First-principles data

ordered Cs₀.₅Li₀.₅Cl (C2/c) | r²SCAN+rVV10 | elastic stiffness constant C44: 8.0 GPa | elastic stiffness constant C55: 11.3 GPa | elastic stiffness constant C66: 4.2 GPa | elastic stiffness constant C15: -3.0 GPa | elastic stiffness constant C25: 3.2 GPa | elastic stiffness constant C35: -2.3 GPa
UOS (P4/nmm) | r²SCAN | formation energy per atom: -2.83 eV atom⁻¹
cubic MgZrF₆ | r²SCAN shifted to the HSE06 gap | long-wavelength index of refraction: 1.40 | electronic part of the relative permittivity (ε_el): 1.95 | optical constant n at 589 nm: 1.41 | Abbe number (ν_d): 82 | threshold energy for direct absorption of 1 per micrometer: 9.18 eV | calculated absorption threshold measured from the band-gap energy: 0.03 eV
Ba₂Zn₃Al₅ (Ibam) | r²SCAN | G: 37.9 GPa | Young modulus: 92.1 GPa | ν: 0.22 | crystallographic density D_x: 4.44 g/cc | inverse volume compressibility: 54.1 GPa | A_U: 0.58
BaSrMgSbP (Cmc21) | r²SCAN+rVV10 | ΔE(VB1–VB2): 0.28 eV
Mg7Pd2Ag (P3m1) | r²SCAN | L* (CIELAB colour): 89 | CIELAB a*: 7 | CIELAB yellow-blue coordinate b*: 4 | C* value in CIELAB color space: 9
PbAc₂S₄ (I-42d) | r²SCAN shifted to the HSE06 gap + spin-orbit coupling | threshold energy for direct absorption of 1 per micrometer: 2.85 eV | calculated absorption threshold measured from the band-gap energy: 0.25 eV | threshold energy for direct absorption of 10 per micrometer: 3.08 eV | α_dir(589 nm): 0.00 per μm | ideal solar cell efficiency η (thickness L = 0.5 μm, direct absorption): 6.1 %
ordered Mg₀.₅Zn₀.₅In (P4/mmm) | r²SCAN | formation energy per atom: -0.02 eV atom⁻¹
Sc₄AuZn₃ (P4/mmm) | r²SCAN | real permittivity ε′ at 633 nm: -0.04 | imaginary part of the dielectric function at 633 nm: 14
La₃InGa₂ (P4/mmm) | r²SCAN | Im ε_inter at ħω = 0.5 eV: 21 | Im ε_inter at ħω = 0.75 eV: 40 | Im ε_inter at ħω = 1 eV: 49 | Im ε_inter at ħω = 1.25 eV: 48 | Im ε_inter at ħω = 1.5 eV: 37 | Im ε_inter at ħω = 2 eV: 23
KMgCoCl₅ (C2/c) | r²SCAN+U+rVV10 | density of states effective mass for electrons: 24 mₑ | effective density of states in the conduction band at 300 K: 2.9e+21 per cm³ | energy separation to the next conduction band of the same spin: 0.00 eV | hole eff. mass: 17 mₑ | m_dh*: 13 mₑ | effective density of states for holes at T = 300 K: 1.2e+21 per cm³
ZrNb₂Si₂ (P4/mbm) | r²SCAN | G: 122 GPa | Young modulus: 298 GPa | ν: 0.22 | crystallographic density D_x: 6.64 g/cc | inverse volume compressibility: 180 GPa | A_U: 0.05